{"formula": "orthorhombic Cr3AlB4", "sg": "Pmmm", "xc": "r2SCAN", "interband imaginary permittivity ε″ at 3 eV": 13, "interband imaginary permittivity ε″ at 5 eV": 10}
{"formula": "tetragonal MnNi9Sb2", "sg": "P4/mmm", "xc": "r2SCAN", "average volume per atom [Å³ per atom]": 12.2}
{"formula": "monoclinic TaMoTe4", "sg": "Pm", "xc": "r²SCAN+rVV10", "average volume per atom [Å³ per atom]": 26.1}
{"formula": "monoclinic K2YHfS4", "sg": "P2/m", "xc": "r2SCAN", "ħω_p [eV]": 2.71, "root-mean-square Fermi velocity [×10⁵ m/s]": 4.64, "ρ_0λ product [×10⁻¹⁶ Ω m²]": 32.3, "lowest Drude plasma frequency [eV]": 1.32, "largest principal plasma frequency [eV]": 3.53, "ρ × λ (best axis) [×10⁻¹⁶ Ω m²]": 20.2}